Simulation summary

1. Al(CH$_3$)F$_2$* fragmentation step giving AlF$_2$* + CH$_3$* on an Mo(321) slab: r²SCAN+rVV10//rev-vdW-DF2 (remark: this method puts whole depositions too far uphill) Δ$_r$E for separately adsorbed species -0.54 eV
2. the reaction CH3C(O)CH2O* + O* → CH2C(O)CH2O* + OH* on Cu(111): rev-vdW-DF2 (remark: not checked against measurements) Δ$_r$E for separately adsorbed species -0.09 eV
3. bare β-Si$_3$N$_4$(0001), reaction HfCl4 → HfCl3* + Cl* (dissociative adsorption), cell cross-section 1.50 nm² parallel to the surface: ωB97M-V//r²SCAN+rVV10 (remark: r2SCAN+rVV10 missed its lab check on barriers; a higher saddle may lie on the way; other bonds change too; the saddle covers only a later part of the step) reaction barrier referenced to the starting point of the path 1.74 eV, energy of the transition state above the separated reactants -3.78 eV, reverse activation barrier E$_a$(rev) 2.26 eV
4. H-covered Si(001)-2×1, band of the Si-H stretch of SiH2 bonded to two Si (4 modes per cell) at the reacting site before the step H* + H* → H2(g) (with both atoms from the first of two neighbouring top atoms that aren't dimerised (SiH-H and SiH-H); each site atom also has an outer H), 2.4 nm² cell: r²SCAN+rVV10 harmonic vibrational frequency of the band's lowest mode 2160 cm^-1, highest harmonic normal-mode frequency within the band 2207 cm^-1, vibrational wavenumber (harmonic, probing field normal to the surface) 2189 cm^-1, harmonic vibrational wavenumber for polarisation in the surface plane 2169 cm^-1
5. In$_4$AsP$_3$ [P$\bar{4}$3m], $\mathrm{N_{P}}$, ordered alloy: r²SCAN+rVV10 Bader charge of the N atom in charge state 0 -1.44 e
6. gas-phase dissociative electron attachment e⁻ + Rh(dmae)2 → Rh(dmae)⁻ + dmae, dmae: 2-dimethylaminoethoxo: PBE0-D3(BJ)//ωB97X-D3(BJ) (remark: not checked against measurements; a ground state's spin is unsure) thermochemical threshold E$_{th}$(0 K) 4.16 eV
7. cyclo[CH2CH2CH2CH2CH2CH2CHCH] adsorbed on Ir(111): optB88-vdW//rev-vdW-DF2 (remark: the same calculation in rev-vdW-DF2 missed its lab check on binding energies) harmonic Gibbs free energy of adsorption at 10 Pa and 200 °C -0.30 eV, harmonic Gibbs free energy of adsorption at 10 Pa and 300 °C -0.02 eV, harmonic Gibbs free energy of adsorption at 10 Pa and 400 °C 0.26 eV
8. amorphous oxide of Ga and Zn in the atomic ratio 1:1, O atom (neighbours Ga at 1.86 Å (which has 5 O), Ga at 1.94 Å (5 O), Zn at 1.99 Å (5 O), Zn at 2.16 Å (5 O); 2.51 Å from the defect) at interstitial H (charge 0; as H on metal; nearest metals Zn at 1.7 Å, Zn at 2.4 Å, Ga at 2.6 Å, Zn at 2.9 Å and Ga at 3.0 Å): HSE06 on r²SCAN geometries (remark: a learned potential made the glass; this form is never the stable one in HSE06) ¹⁷O a$_{iso}$ -34.7 MHz, ¹⁷O hyperfine tensor eigenvalue closest to zero -18.6 MHz, ¹⁷O hyperfine tensor eigenvalue of second-largest magnitude -18.8 MHz, ¹⁷O hyperfine principal value (largest in magnitude) -66.5 MHz
9. MgO [Fm-3m], N on O's site, charge +1, spin 1, about D3d symmetry: DD-PBE0 on HSE06 geometries total net spin on magnesium atoms 0.06 electrons, total net spin on nitrogen atoms 1.58 electrons, total net spin on oxygen atoms 0.36 electrons
10. InGaZnO$_4$ quenched into the amorphous state at 270 K ps⁻¹, O atom (bonded to 1 In and 2 Ga; 2.93 Å from the defect) at an O vacancy holding one H (charge -1; as H on metal; the missing O was bonded to 2 In and 1 Ga; nearest metals Ga at 1.6 Å, In at 2.1 Å, In at 2.7 Å, Ga at 3.5 Å and Ga at 3.6 Å): LAK on r²SCAN geometries (remark: such values missed their lab check; a learned potential made the glass; it may ionize in a larger cell; metals trap two of the electrons, and in HSE06 such forms are almost never as stable as charge +1) nuclear quadrupole coupling constant C_Q of ¹⁷O 5.57 MHz
11. Ge–Ge bond scission in Ge(GeH$_3$)(OH)$_2$-GeH$_3$ (Ge cluster model) by aqueous OH⁻ in the presence of N(CH$_3$)$_4$⁺, associative reaction path, 1 M etchant as a preformed complex, 3 added explicit waters: ωB97M-V/C-PCM//B3LYP-D4 (remark: this method missed its lab check) G(product complex) − G(separated reactants) at 25 °C -19.0 kJ/mol
12. monoclinic ZrO2 [P21/c], interstitial N, in its lowest form at each charge: r2SCAN meta-GGA (remark: not checked against measurements) E(+/2+) - E$_{VBM}$ 1.31 eV, linear pressure coefficient of ε(+2/+1) − E$_{VBM}$ -12 meV/GPa, pressure coefficient of E$_C$ − ε(+2/+1) 12 meV/GPa
13. aqueous oxidation of the Ge-H bond of GeH(GeH3)2-H (a cluster model of germanium) by H2O2 with H3O⁺, one-step oxidation mechanism, with 3 additional explicit waters, etchant as a preformed complex at 1 M: B3LYP-D4/C-PCM (remark: this method missed its lab check; ωB97M-V's barriers for Ge and SiGe are far above those from measured etch rates) G(top) − G(bottom) at 25 °C for the two points that set the ωB97M-V barrier 96.6 kJ/mol
14. gaseous silicon dichloride (SiCl2), Cl atom (bonded to Si; one of 2 alike), isolated gas-phase molecule: HSE06 ΔSCF on r²SCAN+rVV10 geometries Cl 2p3/2 XPS binding energy on the vacuum scale with single-line experimental calibration 206.10 eV, Cl 2p3/2 BE shift (reference: Cl attached to H in HCl vapor) -1.29 eV
15. gallium(III) nitride [P6$_3$mc], wurtzite-type, uniaxial tensile stress ∥ [2$\bar{1}$$\bar{1}$0] added to a fixed isotropic tension of 2 GPa, cell otherwise relaxed, stress and strain taken from the prestressed state: r2SCAN meta-GGA true tensile stress σ at ε = 30% 37.3 GPa
16. CH$_3$CNHCH$_3$ on the (0001) surface of ruthenium: optB88-vdW//rev-vdW-DF2 (remark: the same calculation in rev-vdW-DF2 missed its lab check) ΔE$_f$ (vs. CH$_4$(g), NH$_3$(g), H$_2$(g)) 1.63 eV
17. the reaction Al(N(CH3)2)3* + TiCpCl3* → Al(N(CH3)2)3Cl* + TiCpCl2* on Al-terminated Al3Ti(110): optB88-vdW//rev-vdW-DF2 (remark: the same calculation in rev-vdW-DF2 missed its lab check) activation barrier from reactants adsorbed at infinite separation 0.93 eV
18. gas-phase ion-pair formation e⁻ + BCl(NMe3) → BCl⁻ + NMe3⁺ + e⁻: B2GP-PLYP-D3(BJ)//ωB97X-D3(BJ) (remark: not checked against measurements) thermochemical threshold E$_{th}$(0 K) 8.32 eV
19. Sb-doped SiGe (F-43m, 6.25% of Ge sites substituted, 1.5×10²¹ cm⁻³), ordered alloy, periodically repeated neutral dopants, lattice constants fixed at the undoped r2SCAN values, no SOC: TASK on r²SCAN geometries (remark: not checked against measurements) penetration of the Fermi level into the rigid conduction band of the undoped host filled with as many electrons 0.369 eV, electronic density of states at E$_F$ from the undoped band structure, rigidly filled with the same number of conduction electrons 6.4e+21 per eV per cm³
20. gaseous ZrF4(thf)⁺, doublet, in loosely held pieces, cation of: tetrafluoro(tetrahydrofuran)zirconium: ωB97X-D3(BJ) closest Zr-F distance 1.883 Å, Zr-O internuclear distance 4.230 Å
21. F in place of one Si atom 0.6 Å below the Ni-terminated δ-Ni2Si(100) surface, axes b < a < c, F relaxes off the site: rev-vdW-DF2 height h of F above the top atoms of the bare surface 0.85 Å, off-site relaxation distance of fluorine 1.64 Å, shortest F–Ni distance 1.97 Å, net charge on fluorine (Bader partitioning) -0.68 e, max. host atom displacement 0.16 Å
22. decomposition of surface-bound CH$_3$CH$_2$CH$_2$C to surface-bound CH$_3$CH$_2$CHC and hydrogen adatom on Ni(111): optB88-vdW//rev-vdW-DF2 (remark: the same calculation in rev-vdW-DF2 missed its lab check) E$_a$ from the adsorbed reactant 0.85 eV
23. LuSi [Cmcm], randomly placed Lu vacancies, 6.2 per 100 lattice sites, or 12% of the Lu sites: GGA-PBEsol crystallographic density D$_x$ 7.75 g/cm^3, ΔV/V$_0$ vs. the defect-free crystal with equal site count (uncertainty ≥ 0.5 percentage points) -0.9 %
24. m-HfO$_2$(001)/a-SiO$_2$ heterostructure, Si atom (bonded to 4 O at 1.59 to 1.67 Å; 3.2 Å from the defect's centre; 1.2 Å into the amorphous SiO2 from the interface) at interstitial Hf (charge +4; 1.4 Å into the amorphous SiO2 from the interface) in a stack: PBEsol ΔSCF on HSE06 geometries (remark: atoms' shifts narrowly missed their lab check; one small model of the interface; includes a wider rearrangement of the stack; atoms move off their sites; the frozen core made Si's shifts 12% too large in test molecules) Si 2p binding energy shift relative to the average inside the defect-free amorphous SiO$_2$ 0.89 eV, Si 2p ΔBE (initial-state part, ref. mean BE inside a-SiO$_2$ without the defect) 1.44 eV, Si 2p CLS, screening part (ref. mean line inside defect-free a-SiO$_2$) -0.55 eV